Within HSE06 on r2SCAN+rVV10 geometries, Sc-doped monoclinic HfO2 (P21/c) with Sc on 6.25% of cation sites and charge-compensating vacancies on 1.56% of O sites (clamped to the polar phase's (111) plane at 0% biaxial strain, in its own lowest orientation, one quasi-random Hf30Sc2O63 cell) (remark: not checked against measurements; the monoclinic phase is strongly distorted) is found to have an energy difference from the polar Pca2_1 film, E − E_film(Pca2_1) of 8.3 meV per formula unit.
antipolar orthorhombic (Pbca) HfO2 with Sn on 6.25% of the cation sites (clamped to the polar phase's (001) plane at 0% biaxial strain, in its own lowest orientation, one quasi-random Hf30Sn2O64 cell) was studied in r2SCAN meta-GGA (remark: not checked against measurements), where its energy difference from the polar Pca2_1 film, E − E_film(Pca2_1) equals -11.5 meV per formula unit.
antipolar orthorhombic (Pbca) HfO2 with Al on 12.5% of the cation sites and compensating vacancies on 3.12% of the O sites (clamped to the polar phase's (001) plane at +2% biaxial strain, in its own lowest orientation, one quasi-random Hf28Al4O62 cell) was studied in DFT-LDA (remark: not checked against measurements; a more distorted form of the stress-free polar phase is lower), where its energy difference from the polar Pca2_1 film, E − E_film(Pca2_1) equals 7.2 meV per formula unit.